First-principles data

[GGA-PBE] Co3Ni4Cu [P4mm]: formation energy = 0.0 eV per atom